DFT results

free pair of neutral indium and gold atoms, zero of energy at infinitely separated atoms, lowest electronic state obtained by scalar-relativistic r²SCAN (remark: not checked against measurements) → E_int at R = 1.5 Å 35.64 eV, E_int at R = 1.6 Å 21.81 eV, E_int at R = 1.8 Å 6.795 eV, E_int at R = 2 Å 0.404 eV, E_int at R = 2.2 Å -2.187 eV, E_int at R = 2.4 Å -3.093 eV
polar orthorhombic (Pca21) Hf0.5Zr0.5O2 with B on 6.25% of the cation sites and compensating vacancies on 1.56% of the O sites, no applied stress, one quasirandom Hf15Zr15B2O63 supercell, single-domain homogeneous reversal by way of the T phase (P4_2/nmc) by r2SCAN (remark: not checked against measurements; the tetragonal structure is distorted) → energy barrier to polarisation reversal, ΔE_b 91.0 meV per formula unit, relative energy of the reversed state (initial state = 0, dopants not redistributed) 13.1 meV per formula unit, ½ΔP on switching, c-axis component 44.3 μC/cm2
monolayer WSe2 on a polar monolayer of α-In2Se3-type Ga2Se3, 2×2 on √3×√3 cells, rotated by 30°, the polar layer strained to fit by r²SCAN+rVV10 (remark: not checked against measurements) → biaxial strain of the α-In2Se3-type Ga2Se3 layer 1 %, ε_biax(WSe2 layer) 0.00 %
N on O's site in amorphous InGaZnO4 of low density (5.53 g/cm³), at an O site originally bonded to Ga at 1.86 Å, Zn at 1.94 Å, In at 2.32 Å, In at 2.40 Å by HSE06 (relaxed in HSE06) (remark: a learned potential made the glass; not checked against measurements, and a related check on crystals missed; one site in one model) → O-vacancy filling reaction energy vs. ½N2 (q_empty = 0, q_filled = -1, E_F at CBM, favorable below zero) 0.26 eV, O-vacancy filling reaction energy vs. ½N2 (q_empty = +2, q_filled = -1, E_F at CBM, favorable below zero) -0.01 eV
substitutional Al on the Mo site at the (112)[1-10] symmetric tilt grain boundary of C11b MoSi2, 4.89 solutes per nm² of boundary by LAK + Landauer transport (remark: the same calculation in r2SCAN missed its lab check on pure metals' clean boundaries; may not be converged; sensitive to the cell, as the crystal has few channels) → excess specific resistance relative to the clean boundary -3.8 fΩ m², resistance-area product 12.5 fΩ m², electron reflection coefficient R (mean) 59.4 %, Landauer conductance per unit cross-sectional area 0.04733 ×10¹⁵ S/m²
initially bare anatase TiO2(101), after adsorbing 3.4 HBr per nm², removal of one surface atom as H2O(g), 1.16 nm² cell by rev-vdW-DF2//r²SCAN+rVV10 (remark: not checked against measurements; an upper bound) → ΔE_removal at the most favorable site found, with any ligands drawn from the surface 1.27 eV
the (-101) twin boundary in β-Ga2O3 by PBEsol (remark: from thin grains and few k-points, so it can be tenths of an eV off; the two grains' band edges are offset, which narrows the gap) → highest occupied level relative to the bulk valence band maximum 0.31 eV, lowest unoccupied state energy referenced to the bulk conduction-band minimum -0.12 eV
gas-phase reaction PH2F → PH + HF by CCSD(T)//PBE0-D3(BJ) (remark: not checked against measurements) → molar enthalpy of reaction, Δ_rH_m, at 298 K 209.4 kJ/mol
CoAl [Pm-3m], O trapped at a vacancy of Al, O next to 1 Co and 4 Al, one Co atom moved from its own site to a site of Al, including the vacancy's formation, O taken from O2 gas, removed Al referred to the pure element by r2SCAN (remark: not checked against measurements; run without spin, though r2SCAN would give the crystal moments; run without spin, though it lies lower with spin) → heat of solution without zero-point correction 1.48 eV, ZPE-corrected solution energy 1.50 eV
polar orthorhombic (Pca21) ZrO2 with Si on 3.12% of the cation sites and uncompensated vacancies on 1.56% of the O sites, stress-free, one quasi-random Zr31SiO63 cell, single domain, axis 1 the long one and 3 along the polarization as counted from fluorite by r²SCAN+rVV10 (remark: not checked against measurements) → piezoelectric coefficient e33 -1.77 C/m2, piezoelectric coefficient e31 -1.45 C/m2, piezoelectric coefficient e32 -1.56 C/m2, piezoelectric coefficient e15 -0.26 C/m2, piezoelectric coefficient e24 1.12 C/m2
the reaction Al(CH3)3* → Al(CH3)2* + CH3* on Al/Ni-terminated NiAl(110) precovered with 5.3 CH3 per nm², 0.94 nm² cell by rev-vdW-DF2 (remark: this method missed its lab check on clean surfaces' barriers; the saddle has no imaginary mode on a rigid slab) → E_TS − E_IS, with the adsorbed reactant as initial state 0.16 eV, E_TS − E(gas-phase reactant) -0.78 eV, ΔE_a,app (covered − clean), with gas-phase reference states 0.01 eV
C2H2(ads) → 2 CH(ads) on Mo3Si(110) with Si termination by harmonic transition-state theory on rev-vdW-DF2 (remark: this method missed its lab check on barriers) → log10 of the forward rate coefficient in s⁻¹ at 200 °C 3.9, log10 of the forward rate coefficient in s⁻¹ at 300 °C 5.6, log10 of the forward rate coefficient in s⁻¹ at 400 °C 6.8, log10 of the reverse rate constant in s⁻¹ at 300 °C, per site at unit coverages 7.8, log10 of the reaction probability per incident gas molecule at 300 °C 0.0
dissociation step *CCCHCHCCC → *CCHCHCC + *C2 on the (110) facet of Mo by harmonic transition-state theory on rev-vdW-DF2 (remark: this method missed its lab check on barriers; the saddle has no imaginary mode on a rigid slab) → log10 of the forward rate coefficient in s⁻¹ at 200 °C 2.3, log10 of the forward rate coefficient in s⁻¹ at 300 °C 4.2, log10 of the forward rate coefficient in s⁻¹ at 400 °C 5.5, log10 of the reverse rate constant in s⁻¹ at 300 °C, per site at unit coverages -0.7
gas-phase reaction PEt3 + H2O → PEt2(OH) + C2H6 by transition-state theory on r²SCAN-D4//PBE0-D3(BJ) (remark: not checked against measurements; the barrier from the reactants' complex may be much higher) → base-10 logarithm of the per-molecule reaction rate in s⁻¹ at 200 °C and p(co-reactant) = 100 Pa -28.4, base-10 logarithm of the per-molecule reaction rate in s⁻¹ at 300 °C and p(co-reactant) = 100 Pa -23.0, base-10 logarithm of the per-molecule reaction rate in s⁻¹ at 400 °C and p(co-reactant) = 100 Pa -19.1
gaseous TeO3, name: tellurium trioxide by r²SCAN-D4//ωB97X-D3(BJ) (remark: this method's mean absolute error is over its lab check's limit) → adiabatic electron affinity (EA_a) 3.84 eV
the gas-phase dissociative ionization e⁻ + SiF(NH3) → Si(NH3) + F⁺ + 2 e⁻ by ωB97M-V//ωB97X-D3(BJ) (remark: not checked against measurements) → thermodynamic energy threshold E_thr at 0 K 23.40 eV